Simulation summary

PET-OMAD-S (machine-learned potential) gives GaAl₂N₃ (Cm, no. 8) (Cm order with 50% unlike pairs) a ΔE relative to the Cm ordered structure (39% unlike pairs) of -1.630 meV atom⁻¹. r2SCAN meta-GGA predicts that GaAl₂As₃ (Cm, no. 8) (Cm order with 44% unlike pairs) has a ΔE relative to the Cm ordered structure (39% unlike pairs) of 0.243 meV atom⁻¹. DFT-LDA gives InGaSb2 (Cm) (Cm order with 56% unlike pairs) a ΔE relative to the Cm ordered structure (39% unlike pairs) of -2.746 meV atom⁻¹. DFT (PBE) gives CdHgTe2 (Cm) (Cm order with 56% unlike pairs) (remark: doubtful: it includes the strain energy of another functional's geometry) a ΔE relative to the Cm ordered structure (39% unlike pairs) of -0.959 meV atom⁻¹. DFT-LDA gives In2SeS (Cm) (remark: doubtful: it includes the strain energy of another functional's geometry) a ΔE relative to the Cm ordered structure (39% unlike pairs) of 1.715 meV atom⁻¹.